DFT results

Within r2SCAN, Nb3IrPt2 (110) (P4/mmm, no. 123) (6.0 Å thick film) is found to have a workfunction of 4.48 eV.
Within SOGGA, Ca2Mg3Au2Ga (010) (Cm, no. 8) (4.4 Å thick film) is found to have a workfunction of 3.16 eV.
CoNiInSb (100) (P21, no. 4) (14.6 Å thick film) was studied in HSE12s, where its workfunction equals 4.59 eV.
YMnFeGe2 (100) (I-4m2, no. 119) (7.8 Å thick film) was studied in MS-B86bl, where its workfunction equals 3.86 eV.
The (100) surface of Ti2TaAl9 (C2/m) (13.7 Å film) was studied in PBEsol, where its workfunction equals 4.33 eV.
A (10-10)-oriented slab of Ti2Ge (thickness ≈ 12 Å, W substituted for the outermost Ti) was studied in HISS+SOC (remark: doubtful: this k-mesh is coarse for a metal), where its workfunction equals 4.52 eV.
La6NiSn2 (111) (Fm-3m, no. 225) (17.6 Å thick film) was studied in PBEsol, where its workfunction equals 2.86 eV.
A (001)-oriented slab of TiPt4 (approximately 14 Å thick, indexed in the ordered unit cell, with Ir on the outermost Pt sites) was studied in PBEsol, where its workfunction equals 4.90 eV.
La2AlSi (010) (Pmc21, no. 26) (12.1 Å thick film) was studied in rev-vdW-DF2, where its workfunction equals 3.48 eV.
Within SG4, a (110)-oriented slab of Ta2AuAl (thickness ≈ 8 Å) is found to have a workfunction of 4.48 eV.
A neutral sulfur-site vacancy (next to 2 Sn and 1 Ti) in a sheet of TiSn2TaS8 (calculated in a cell of 36 atoms) was studied in HSE06, where its workfunction equals 5.72 eV.
LaCo2SiP (100) (I4mm, no. 107) (5.9 Å thick film) was studied in PBEsol, where its workfunction equals 3.88 eV.
ZrPd3 (100) (I4/mmm, no. 139) (5.9 Å thick film) was studied in r2SCAN, where its workfunction equals 4.25 eV.
Sr2PdCuAs2 (11-20) (P-6m2, no. 187) (6.3 Å thick film) was studied in HSEsol (remark: doubtful), where its workfunction equals 3.75 eV.
Within PBEsol, Zr4GaSi (101) (P4/mcc, no. 124) (6.2 Å thick film) is found to have a workfunction of 3.52 eV.
Within r2SCAN, PdTe5 (100) (P2/m, no. 10) (20.3 Å thick film) is found to have a workfunction of 4.91 eV.
Within LDA, Pd2NiSn4 (11-20) (R-3m, no. 166) (10.5 Å thick film) is found to have a workfunction of 4.57 eV.
Within r²SCAN+D3(BJ), the (010) surface of BaPtBi3 (Pmn21) (19.6 Å film) is found to have a workfunction of 3.18 eV.
Within PBEsol, DyMn2Ge2 (100) (I4/mmm, no. 139) (3.9 Å thick film) is found to have a workfunction of 4.24 eV.
The (110) surface of NbMo2 (I4/mmm) (13.4 Å film) was studied in LDA, where its workfunction equals 4.70 eV.
Ta2WCo9 (0001) (P-3m1, no. 164) (12.4 Å thick film) was studied in HSE06, where its workfunction equals 5.06 eV.
Within PBEsol, the (001) surface of TiNb2Ru6Al3 (Immm) (6.5 Å film) is found to have a workfunction of 4.64 eV.
Within BLYP, a (110)-oriented slab of NbPdZn2 (approximately 8 Å thick, indexed in the ordered unit cell, with Ti on the outermost Nb sites) is found to have a workfunction of 3.33 eV.
NbV2Mo (110) (P4/mmm, no. 123) (4.3 Å thick film) was studied in optB88-vdW, where its workfunction equals 4.80 eV.
Within r2SCAN, a (010)-oriented slab of ScZrZn2 (~14 Å thick ({110} of the parent cubic lattice)) is found to have a workfunction of 4.00 eV.
A (110)-oriented slab of Cu8Sb (thickness ≈ 11 Å, Ag substituted for the outermost Cu) was studied in LDA, where its workfunction equals 4.92 eV.
WIr2Al (110) (P4/mmm, no. 123) (8.0 Å thick film) was studied in r²SCAN+SOC, where its workfunction equals 4.89 eV.
A (001)-oriented slab of AuBi (thickness ≈ 12 Å) was studied in HSE12s+SOC (remark: doubtful), where its workfunction equals 4.51 eV.
Y2InN (001) (Cmcm, no. 63) (4.8 Å thick film) was studied in r²SCAN+D3(BJ), where its workfunction equals 2.90 eV.
Within HSE12s, a (001)-oriented slab of Y3Cu2Zn4 (approximately 8 Å thick, indexed in the ordered unit cell, with Lu on the outermost Y sites) is found to have a workfunction of 3.61 eV.
Within vdW-DF-cx, the (11-20) surface of IrNi2Sb6 (P-31m) (13.3 Å film) is found to have a workfunction of 4.60 eV.
Within HSE12s, Ni8SnAs2 (100) (P-1, no. 2) (8.2 Å thick film) is found to have a workfunction of 4.84 eV.